According to HSE06, SrY₂Te₄ [Cmcm, #63] has a calculated band gap of 1.13 eV.

According to HSE06, neutral V_{Ti} (site 1 of 2) in Nb₂Ti₃C₅ [R3̄m, #166] (40-atom cell, from the pure elements) (remark: doubtful: it includes the strain energy of another functional's geometry) has an E_f of 8.36 eV.

According to mBJ, Cd_{Al} (site 4 of 4) in Al₇N₂As₅ [Cm, #8] (1 in 14) (remark: doubtful) has a net magnetic moment of the simulation cell (spin only) of 0.192 Bohr magnetons and a maximum local spin moment of 0.036 Bohr magnetons.

At the HSE06 level, Ag₈Al₃Ga₃ [Pm, #6] shows a N(E) within ~0.4 eV of EF of 0.253 states/eV per atom and a ΔH_mix relative to Ag₄Al₃ (R3m) and Ag₄Ga₃ (R3m) of 3.917 meV per atom.